Computed values

Li2BaSiSSe3 (Cm), Br substituting for Se (site 1 of 2), 1 in 12 / AM05 / net μ$_{spin}$ per cell: 0.999 Bohr magnetons / maximum site-projected spin moment: 0.243 Bohr magnetons
intermetallic LaIr$_{2}$Al$_{3}$ (Cmcm, No. 63), neutral La on the Ir site, 24-atom simulation cell / r²SCAN / mean radial displacement of the defect's first coordination shell (positive outward): 0.093 angstrom / displacement d$_{max}$ of the most displaced host atom: 0.567 angstrom
Zn$_{5}$SSe$_{2}$Te$_{2}$ (Cm, No. 8) / PET-OMat-S (machine-learned potential) / lowest optical phonon frequency at Γ (imaginary shown as negative): 45.83 cm-1
barium strontium tin oxide Ba$_{2}$SrSnO (P4/mmm, No. 123) / r²SCAN / isotropic shear modulus μ (Hill approximation): 30.07 GPa / isotropic Young's modulus in the Voigt–Reuss–Hill (VRH) scheme: 72.96 GPa / Hill-averaged Poisson ratio: 0.213 / polycrystalline P-wave velocity: 3.938 km s⁻¹ / speed of sound (shear waves, polycrystal): 2.378 km s⁻¹ / θ$_{D}$ from the mean sound velocity: 249.0 K
intermetallic Sr$_{2}$Pt$_{2}$Sn (C2/c, No. 15) / HSE (remark: doubtful: it includes the strain energy of another functional's geometry) / formation energy from the elements: -0.95 eV per atom
Ti$_{2}$Ir$_{2}$SiGe (P$\bar{6}$m2, No. 187) / PET-MAD-S 1.6 (machine-learned potential) / elastic constant C$_{44}$: 51.68 GPa / largest normal-mode wavenumber at the simulation cell's Brillouin-zone center: 332.9 cm-1 / Hill-averaged Poisson ratio: 0.331 / polycrystalline P-wave velocity: 4.841 km s⁻¹ / speed of sound (shear waves, polycrystal): 2.432 km s⁻¹ / θ$_{D}$ from the mean sound velocity: 330.8 K
magnesium iridium germanide MgIrGe (P4/nmm, No. 129), Mn replacing Ir, 1 out of 8 / GGA-PBEsol / DOS near E$_{F}$ (about ±0.4 eV): 0.394 states/eV per atom / spin polarisation in the vicinity of the Fermi level: -2.12 % / net μ$_{spin}$ per cell: 2.064 Bohr magnetons / maximum site-projected spin moment: 2.296 Bohr magnetons
MnMoP2 (P63/mmc), (11-20) surface, 4.8 Å film / GGA-PBEsol / vacuum work function: 4.77 eV